Within r2SCAN meta-GGA, SrMg5Pt2 in Immm is found to have a width of hyperbolic range of 0.00 eV and a mean interband ε2 from 800 to 2500 nm of 35.
Cs4NaCd3F12 in Im-3m was studied in r2SCAN meta-GGA, where its states at the Fermi level equals 0.33 per eV per atom.
Within r2SCAN meta-GGA, Rb2Mg3CdF12 in R-3m is found to have a net magnetic moment of 0.1 μB per atom.
Within r2SCAN+rVV10, Ag2SnSeS2 in Cmc21 is found to have a hole mass (along c) of 0.63 m_e, a hole mass (along b) of 1.1 m_e and a hole mass (along a) of 2.9 m_e.